Computed values

## α-quartz SiO2(0001) with 9.7 geminal silanols per nm², band of the Si-O stretch of OH bonded to Si (mixed with the motion of the slab's own bonds; the lower in wavenumber of 2 such; one mode per cell), slab model with a cell area of 1.4 nm²
rev-vdW-DF2 results
remark: such values missed their lab check in r2SCAN+rVV10; less sure, as it couples to atoms that were held
ν̃_harm: 873 cm-1